Calculated properties

LDA predicts that monoclinic Hf₅P₅O₂ (space group #12) (remark: doubtful: it includes the strain energy of another functional's geometry) has a formation energy of -1.68 eV per atom.
r²SCAN+rVV10 gives rhombohedral TiNbRu₄Al₂ (space group #166) (remark: doubtful: it includes the strain energy of another functional's geometry) a formation energy of -0.77 eV per atom.
PBE gives LaBi2RuO6 (space group R3) a formation energy of -1.54 eV per atom.
PBE gives monoclinic Ge₃C (space group #8) (remark: doubtful: it includes the strain energy of another functional's geometry) a formation energy of 0.57 eV per atom.
LDA predicts that rhombohedral MgSiO₃ (space group #160) has a formation energy of -2.42 eV per atom. In the lab, Mg2Si2O6 (enstatite, Pbca) shows a formation enthalpy of -3089.4 kJ/mol, or -3.2019 eV/atom (298 K).
LDA gives trigonal ordered In₀.₃₇₅Al₀.₆₂₅Sb (space group #156) (remark: doubtful: it includes the strain energy of another functional's geometry) a formation energy of -0.11 eV per atom.
PBEsol predicts that PbBiGaTe4 (space group I-4m2) has a formation energy of -0.06 eV per atom.
r2SCAN gives Pt4GeSi3 (space group Pmc21) a formation energy of -0.63 eV per atom.
r2SCAN gives tetragonal TlAlF₄ (space group #140) a formation energy of -3.29 eV per atom.
PBEsol predicts that monoclinic ordered Ta₀.₅Nb₀.₅W (space group #10) has a formation energy of -0.06 eV per atom.
PET-OMAD-S (machine-learned potential) gives orthorhombic InGa₂P₂As (space group #44) a formation energy of -0.30 eV per atom.
MACE-MPA-0 (machine-learned potential) gives hexagonal Li₉Sn₄ (space group #194) a formation energy of -0.38 eV per atom.
PBE+D3(BJ) predicts that rhombohedral ordered In₀.₅AlGa₀.₅O₃ (space group #146) has a formation energy of -2.33 eV per atom.
PBE+D2 predicts that hexagonal NaCl (space group #194) (started as wurtzite) has a formation energy of -1.93 eV per atom. As measured, NaCl (halite, Fm-3m) has a formation enthalpy of -2.1298 eV/atom (298.15 K).
AM05 predicts that trigonal CsTlSnF₆ (space group #156) has a formation energy of -2.49 eV per atom.
PBEsol predicts that HfAg3C (space group Pm-3m) has a formation energy of 0.88 eV per atom.
PET-OMat-S (machine-learned potential) gives trigonal In₄ScSbAs₅N (space group #156) a formation energy of -0.09 eV per atom.
r2SCAN predicts that tetragonal LaCuOS (space group #129) has a formation energy of -2.31 eV per atom.
SevenNet-l3i5+D3(BJ) (machine-learned potential) predicts that tetragonal ordered HfGe₀.₅Si₀.₅O₄ (space group #82) has a formation energy of -2.94 eV per atom.
r2SCAN predicts that Cd3STe2 (space group I4/mmm) has a formation energy of -0.45 eV per atom.
optB86b-vdW gives orthorhombic ordered Ca₀.₅Sr₀.₅TiO₃ (space group #25) (remark: doubtful: it includes the strain energy of another functional's geometry) a formation energy of -3.39 eV per atom.
PBEsol gives trigonal Bi₂MnGeTe₅ (space group #156) (remark: doubtful: it includes the strain energy of another functional's geometry) a formation energy of -0.13 eV per atom.
PET-OMat-S (machine-learned potential) gives hexagonal Au₆CTe (space group #187) a formation energy of 0.75 eV per atom.
MACE-MPA-0 (machine-learned potential) gives trigonal RhCo (space group #156) a formation energy of 0.07 eV per atom.
PET-OMat-S (machine-learned potential) gives monoclinic RuCo₆Ni (space group #6) a formation energy of 0.08 eV per atom.
r²SCAN+rVV10 predicts that NaP2SbSe6 (space group C2) (remark: doubtful: it includes the strain energy of another functional's geometry) has a formation energy of -0.40 eV per atom.
PBEsol gives hexagonal ordered Hf₀.₅Ti₀.₅C (space group #187) a formation energy of -0.81 eV per atom.
PET-OMat-S (machine-learned potential) predicts that monoclinic Ni₅In₄Sn (space group #8) has a formation energy of -0.03 eV per atom.
PBE gives Ni3CoN (space group R3m) a formation energy of 0.25 eV per atom.
SevenNet-0 (machine-learned potential) predicts that Li2NbSbO6 (space group R3) has a formation energy of -2.06 eV per atom.
PBE predicts that tetragonal V₉CoB₆ (space group #87) has a formation energy of -0.63 eV per atom.
r²SCAN+rVV10 predicts that tetragonal SnZnO₂ (space group #99) has a formation energy of -1.28 eV per atom.